{"formula": "H-terminated Si(100)-(2×1), one H per surface dimer atom", "case": "reaction Ru(acac)2(CO)2 → RuC12H14O6* (in which the surface's Si-Si bond parts; Ru(acac)2(CO)2 = bis(acetylacetonato)dicarbonylruthenium), 2.36 nm² of surface per supercell", "xc": "r2SCAN+rVV10", "d_TS(C–Si) of the bond formed in the reaction [Å]": 2.88, "d_TS(O–Si) of the bond formed in the reaction [Å]": 1.94, "Si-Si distance at the transition state, for a bond that the reaction breaks [Å]": 3.01, "minimum possible magnitude of the transition state's imaginary frequency [cm-1]": 299}